First-principles data

rVV10 gives C$_{2}$H$_{6}$Zn [P2$_{1}$/c, no. 14] (remark: doubtful: two programs disagree under rVV10) an average volume per atom of 10 A^3/atom.
optB88-vdW gives WMo3Te8 [Imm2] (remark: doubtful: it includes the strain energy of another functional's geometry) a ΔH$_{f}$ of -0.2 eV atom⁻¹.
AM05 predicts that MgPb$_{2}$S$_{2}$Se [Immm, no. 71] has a ΔH$_{f}$ of -0.7 eV atom⁻¹.
BLYP predicts that Hf$_{3}$Co$_{2}$In$_{3}$ [P-62m, no. 189] (remark: doubtful: it includes the strain energy of another functional's geometry) has a ΔH$_{f}$ of -0.2 eV atom⁻¹.
LAK predicts that RuCo2Al3 [P4/mmm] has a ΔH$_{f}$ of -0.5 eV atom⁻¹.
DFT (r2SCAN) gives LiAg$_{2}$SbS$_{4}$ [I-4, no. 82] a lattice constant a of 5.776 Å, a c lattice constant of 11.17 Å, a mass density of 4.212 g/cm^3 and an average nearest-neighbor distance ⟨d$_{NN}$⟩ of 2.421 Å.
DFT (LDA) predicts that CdAsS$_{2}$Br [C2/m, no. 12] (remark: without LO-TO splitting) has a highest optical phonon frequency at Γ of 346 cm-1.
WC predicts that VTaP$_{2}$ [P-3m1, no. 164] has a calculated band gap of 0.0 eV.